Simulation summary

NpAg2Cs2Se4 (No. 12) was studied in r2SCAN+rVV10, where its electrons per atom (filled shells, Cs 5p) equals 6.0, its band centre from the valence band top (filled shells, Cs 5p) equals -8.69 eV, its electrons per atom (filled shells, Ag 4d) equals 9.8, its band centre from the valence band top (filled shells, Ag 4d) equals -3.74 eV, its electrons per atom (filled shells, Np 6d) equals 2.3 and its electrons per atom (filled shells, Np 5f) equals 4.0.